First-principles data

Q: What does HSE06@PBE give for the monoclinic Cd2HgS2Se (010) surface (space group #8) (thickness t = 8.3 Å)?
A: The calculated smallest direct gap is 2.047 eV.

Task: estimate the PBEsol result for the (010) surface of IrPtGeSi (space group Pmc21) (12.2 Å film).
Answer: work function 4.92 eV

Q: What does SevenNet-0 (machine-learned potential) give for orthorhombic HfSn3O8 (space group #65)?
A: The volume is 12.6 Å³ per atom.

Task: estimate the r²SCAN+rVV10 result for the rhombohedral Hf2Zr2N3 (11-20) surface (space group #160) (thickness t = 6.4 Å) (remark: doubtful: it includes the strain energy of another functional's geometry).
Answer: surface energy 2.70 J/m²